Computed values

compound & functional & remark & standard deviation over sites of the lowest single-hop barrier (charge 0, from two H on metals to H2) [eV] \\
\hline
V_O with two trapped H atoms in a-InGaZnO$_4$ quenched at 270 K/ps & HSE06 & a learned potential made the glass; not checked against measurements; a larger cell would probably lower r2SCAN's barrier at some sites & 0.23 \\